crystal; symmetry; case; theory; remark; result
4H-carborundum; P63mc; C_{Si}-S_{C}, lowest formation energy configuration for each q; DD-r²SCAN; not checked against measurements; "relaxation volume (charge +1, Fermi level at the valence band top) 1.9 Å³; relaxation volume (charge +1, Fermi level at the conduction band bottom) 2.4 Å³; slope of the formation energy with tensile biaxial strain in the (001) plane (charge +1, Fermi level at the valence band top) -143 meV/%; slope of the formation energy with tensile strain under uniaxial stress along [100] (charge +1, Fermi level at the valence band top, minimum over orientations) -101 meV/%; slope of the formation energy with tensile strain under uniaxial stress along [100] (charge +1, Fermi level at the valence band top, maximum over orientations) 31 meV/%"
surface reaction H2O* + O* → 2 OH* on an Rh(211) slab precovered with 7.5 O adatoms per nm²; -; supercell area of 1.07 nm²; RPBE//rev-vdW-DF2; not checked against measurements; reaction energy (each species adsorbed separately) -0.61 eV